Q: What does HSE06 give for the (110) facet of Sc$_2$CoGa (Fm$\bar{3}$m) (9.0 Å slab) (remark: not the ground state; doubtful)?
A: The work function is 3.7 eV.

Task: estimate the r2SCAN result for an isolated sheet of W$_2$SnTe$_3$SSe$_2$.
Answer: work function 4.8 eV

Task: estimate the PBEsol result for the (11-20) surface of LaIrAs2 (R-3m) (4.1 Å film).
Answer: work function 3.7 eV

Q: What does r2SCAN give for the (100) facet of TiFePt$_2$ (I4/mmm) (7.7 Å slab) (remark: doubtful)?
A: The work function is 4.6 eV.

Task: estimate the PBEsol result for the (0001) facet of NbMo$_3$ (R$\bar{3}$m) (3.7 Å slab).
Answer: work function 3.9 eV

Task: estimate the HSE06 result for the (110) facet of Pt$_5$Pd (P4/mmm) (3.9 Å slab).
Answer: work function 5.8 eV

Task: estimate the PBEsol result for the (110) surface of RuPdP (F-43m) (3.9 Å film).
Answer: work function 5.0 eV

Q: What does HSE06 give for the (100) facet of TaMnPt$_2$ (I4/mmm) (5.8 Å slab)?
A: The work function is 4.6 eV.

Q: What does r2SCAN give for the (111) surface of MgGa3 (Pm-3m) (9.5 Å film)?
A: The work function is 3.9 eV.

Q: What does MS1 give for the (100) facet of V$_3$Si$_2$ (P4/mbm) (12.6 Å slab)?
A: The work function is 4.4 eV.

Q: What does vdW-DF2 give for the (101) facet of U$_2$O$_2$Te (I4/mmm) (3.7 Å slab) (remark: doubtful)?
A: The work function is 3.0 eV.

Q: What does r²SCAN+rVV10 give for the (10$\bar{1}$0) facet of NiAs-type CoS (14.3 Å slab)?
A: The work function is 5.3 eV.
As measured, CoS (P63/mmc) has a work function of 4.21 eV (powder, UPS).

Task: estimate the HSE06 result for the (101) facet of Rh$_2$NiAl$_3$ (P4/mmm) (11.2 Å slab).
Answer: work function 3.8 eV

Task: estimate the r²SCAN+rVV10 result for the (110) facet of RuNi$_4$ (I4/m) (11.9 Å slab).
Answer: work function 4.7 eV

Task: estimate the HSE06 result for the (010) facet of TiWNi$_2$Si$_2$ (P2$_1$/m) (5.4 Å slab).
Answer: work function 4.9 eV

Task: estimate the HSE06 result for an isolated sheet of ordered Ge$_{0.4}$Si$_{0.6}$C (Imm2) (number of layers: 2) (remark: doubtful).
Answer: work function 4.7 eV

Task: estimate the r²SCAN+SOC result for the (10-10) surface of Sc3IrRh2Sn3 (P-62m) (19.2 Å film).
Answer: work function 4.0 eV

Q: What does r²SCAN+SOC give for the (110) facet of Hf$_2$PdCu (P4/mmm) (6.9 Å slab)?
A: The work function is 4.0 eV.

Q: What does HSE06 give for the (100) facet of CrB-type VB (4.5 Å slab)?
A: The work function is 4.1 eV.

Q: What does r2SCAN give for the (0001) facet of Ti$_2$VMo$_2$ (R$\bar{3}$m) (4.5 Å slab)?
A: The work function is 3.5 eV.

Q: What does SCAN+rVV10 give for the (100) facet of Nb$_2$Rh (I4/mcm) (6.2 Å slab)?
A: The work function is 3.8 eV.

Task: estimate the PBEsol result for the (100) facet of Sc$_4$TiN$_4$ (I4/m) (10.4 Å slab).
Answer: work function 2.6 eV

Q: What does HSE06 give for the (100) facet of MgSc$_2$Sn$_2$ (P4/mbm) (11.1 Å slab)?
A: The work function is 3.3 eV.

Task: estimate the r²SCAN+SOC result for the (101) facet of D1a MoNi$_4$ (6.0 Å slab).
Answer: work function 4.8 eV